Calculated properties

## CuCdS₂ [C2/m]
DFT-PBEsol results
density of states N(E) averaged over approximately EF ± 0.2 eV: 0.336 states/eV per atom
average vF: 5.386 10⁵ m/s

## BiTaSe₄ [Cm], lattice fixed to that of BiVSe₄
DFT-PBE results
density of states N(E) averaged over approximately EF ± 0.2 eV: 0.254 states/eV per atom

## Pd₂Pt₃ [I4/mmm]
DFT (r2SCAN) results
density of states N(E) averaged over approximately EF ± 0.2 eV: 1.873 states/eV per atom

## ordered Sn₀.₂₅Si₀.₇₅ [P3m1], lattice fixed to that of GeSi₃
DFT-PBEsol results
density of states N(E) averaged over approximately EF ± 0.2 eV: 0.113 states/eV per atom

## copper
DFT-PBE results
density of states N(E) averaged over approximately EF ± 0.2 eV: 0.308 states/eV per atom
average vF: 10.78 10⁵ m/s
shear modulus (VRH average): 51.24 GPa
Young's modulus E in the Hill approximation: 137.1 GPa
elastic modulus C11: 176.6 GPa
elastic modulus C12: 123.3 GPa
experiment: shear modulus = 48 GPa (polycrystal, 293 K), Young's modulus = 123 GPa (approximate value), C11 = 166.1 GPa (fcc, single crystal, 298 K), C12 = 122.5 GPa (fcc, single crystal, listed beside 0 K calculations)

## TiNbRu₂ [P4/mmm]
DFT-PBEsol results
density of states N(E) averaged over approximately EF ± 0.2 eV: 0.753 states/eV per atom
average vF: 3.537 10⁵ m/s
shear modulus (VRH average): 91.72 GPa
Young's modulus E in the Hill approximation: 244.7 GPa
elastic modulus C11: 383.9 GPa
elastic modulus C12: 158.9 GPa

## bcc tantalum metal, +0.5% biaxial strain parallel to (001)
DFT-PBEsol results
density of states N(E) averaged over approximately EF ± 0.2 eV: 1.312 states/eV per atom
average vF: 6.092 10⁵ m/s
energy relative to the unstrained structure: 0.514 meV atom⁻¹
⟨σ∥⟩ (tension positive): 1.071 GPa

## TiCrC₂ [P4/mmm]
DFT-PBE results
remark: not the ground state
density of states N(E) averaged over approximately EF ± 0.2 eV: 0.643 states/eV per atom
average vF: 2.824 10⁵ m/s
near-EF spin polarization: 44.88 %
largest on-site spin moment: 1.389 μ_B

## chromium niobate [I4̄m2], +1% biaxial strain parallel to (001)
DFT-PBEsol results
density of states N(E) averaged over approximately EF ± 0.2 eV: 0.128 states/eV per atom
near-EF spin polarization: 68.22 %
largest on-site spin moment: 2.329 μ_B
energy relative to the unstrained structure: 2.555 meV atom⁻¹
⟨σ∥⟩ (tension positive): 3.674 GPa

## TaRuO₄ [Cmmm]
LAK results
density of states N(E) averaged over approximately EF ± 0.2 eV: 0.271 states/eV per atom
near-EF spin polarization: -83.60 %
largest on-site spin moment: 0.782 μ_B

## Pd5Ge2Si3 [C2/m], at 4 GPa
DFT-PBEsol results
remark: doubtful: the average over energy may be far from the value at the Fermi level itself, and can even change the other way
density of states N(E) averaged over approximately EF ± 0.2 eV: 0.323 states/eV per atom

## La₂VMoN₄ [P6̄m2], +3% biaxial strain parallel to (0001)
DFT-PBE results
density of states N(E) averaged over approximately EF ± 0.2 eV: 0.444 states/eV per atom
energy relative to the unstrained structure: 13.68 meV atom⁻¹
⟨σ∥⟩ (tension positive): 5.463 GPa